## Cs₂Ni₃Te₄ in Fmmm, No. 69
PET-OMat-S (machine-learned potential) results
GH: 6.18 GPa
E_VRH: 16.42 GPa
Poisson's ratio (Voigt–Reuss–Hill average): 0.329
speed of sound (longitudinal, polycrystalline): 2.121 km/s
polycrystalline transverse sound velocity: 1.071 km/s
Debye temperature from elastic wave velocities: 111.9 K

## Co₆CuPd in Pmm2, No. 25
DFT (PBEsol) results
net magnetic moment μ: 1.2 Bohr magnetons per atom

## MgTl₂Cl₄ (010) surface in C2/m, No. 12, 9.5-Å-thick slab
hybrid DFT (HSE06) results
computed minimum direct band gap: 4.546 eV

## HfSnGe₂O₈ in C2/m, No. 12, neutral O vacancy (next to 2 Ge and 1 Sn), 36-atom simulation cell
DD-RSH-CAM results
computed width of the largest electronic gap close to EF: 4.222 eV
computed gap between the highest occupied and lowest unoccupied levels: 4.222 eV

## Sr₂Ag₄BiSb₃ in P4̄m2, No. 115, Pb substituting for Sb (4-fold site), 1 of 12 replaced
DFT (PBEsol) results
remark: doubtful
substitution energy E_sub: 0.2 eV

## Mg₃Sc₄Se₈ in C2/m, No. 12, Sn substituting for Mg (site 1 of 2), 1 of 6 replaced
DFT (r2SCAN) results
DOS within ~0.4 eV of EF: 0.332 states/eV per atom

## Pb₇Se₄Te₃ in Cm, No. 8
hybrid DFT (HSE06) results
computed width of the largest electronic gap close to EF: 0.794 eV
computed gap between the highest occupied and lowest unoccupied levels: 0.794 eV

## Mg2Cd3STe4 in R3m
PET-MAD-S 1.6 (machine-learned potential) results
remark: without LO-TO splitting
highest optical phonon frequency at Γ: 306 cm-1

## TiIrP in Pnma, No. 62, neutral P antisite on the Ti site, supercell size: 24 atoms, reference: pure elements
N12 results
remark: doubtful: it includes the strain energy of another functional's geometry
ΔEf: 3.9 eV

## Ga₂AlB₅N₈ in R3m, No. 160
PET-MAD-S 1.6 (machine-learned potential) results
ΔEf: -0.8 eV/atom

## NbIrB₃ in Cmcm, No. 63
DFT (r2SCAN) results
volume: 10 Å³ per atom

## TiPt₉Pd₂ in P4/mmm, No. 123, Ag substituting for Pd, 1 of 4 replaced
PET-OMat-S (machine-learned potential) results
substitution energy E_sub: 0.2 eV